N5 Nb1 Ti3 Zr1 (space group I4mm), +1.2% equibiaxial strain in (001); r2SCAN; volume: 10.6 Å3/atom